Calculations on the Y_{Hf}-F_{O} complex in ferroelectric orthorhombic hafnium oxide (charge -1, spin 1/2, on the O site with 3 Hf at a mean 2.10 Å, about C1 symmetry, nucleus: Hf with 7 O at 2.06 to 2.22 Å, 3.38 Å from the atom with the most spin) with HSE06 (remark: hardly checked against measurements for such a metal; this charge is never the stable one; the electron may be partly the host's own; the orbital term is left out, and may be large; the isotropic part lacks core polarization) yield a principal ¹⁷⁷Hf hyperfine value (smallest in size) of 28.5 MHz, a principal ¹⁷⁷Hf hyperfine value (middle in size) of 30.7 MHz and a principal ¹⁷⁷Hf hyperfine value (largest in size) of 32.0 MHz.